Compound; Space group; Case; Functional; Remark; Result
monoclinic Ca3AlN3; P2_1/c; Ca_Al; r2SCAN with HSE06 band edges; -; 300 K emission peak width (FWHM) for capture of a CBM electron by the 0 charge state 0.46 eV
orthorhombic HgPbP14; Pnma; Ge_P, site 4c at 0.09 0.25 0.39; r2SCAN with HSE06 band edges; further charges may be stable; 300 K emission peak width (FWHM) for capture of a CBM electron by the 0 charge state 0.26 eV
triclinic SrRuF6; P-1; (01-1)-oriented surface, outermost layer F, subsurface F, F and SrRu; r2SCAN; -; local magnetic moment of the topmost Ru atoms 1.13 Bohr magnetons
monoclinic La3ONS2; C2/m; v_La, site 4i at 0.2 0 0.67; r2SCAN with HSE06 band edges; -; 300 K emission peak width (FWHM) for capture of a CBM electron by the -2 charge state 0.52 eV
cubic Fe2CoGe; F-43m; neutral v_Co, Co-rich; r2SCAN; -; energy of formation 1.01 eV
wurtzite AlN; P63mc; Be on Al's site next to a vacancy of N; HSE06; at or just beyond a band edge in HSE06; "transition level ε(−/2−) measured from the VBM 5.64 eV; transition level ε(−/2−) measured down from the CBM -0.04 eV"
TiO2; P42/mnm; Zr migration by the vacancy mechanism, rutile, on Ti's site, paired with a vacancy of Ti, charge -4; r2SCAN; -; "migration barrier along [0 0 1] 2.09 eV; maximum E_saddle among steps that move the dopant 2.09 eV; migration barrier ΔEm in all three dimensions (upper limit) 3.19 eV"
tetragonal Hf4FeCo; I422; (101)-oriented surface, outermost layer Hf, subsurface Fe and, on the other side, outermost layer Hf, subsurface Co; r2SCAN; -; "averaged surface energy E_surf 2.06 J/m^2; mean direction-averaged surface stress (tensile positive) 1.6 N/m"